Simulation summary

Ti6InSn [Pm-3] by SevenNet-l3i5 (machine-learned potential) => polycrystalline shear modulus in the Voigt-Reuss-Hill approximation 25.84 GPa, Hill-averaged Young's modulus 72.23 GPa, elastic stiffness c11 183.9 GPa, elastic stiffness c12 84.93 GPa, elastic stiffness c44 16.20 GPa, ν$_{VRH}$ 0.398
1T-VTe$_2$, ε = +1% along [0001], all other strain components zero by DFT-LDA (remark: doubtful) => magneto-crystalline anisotropy energy per atom (positive values indicate an easy axis) -0.127 meV/atom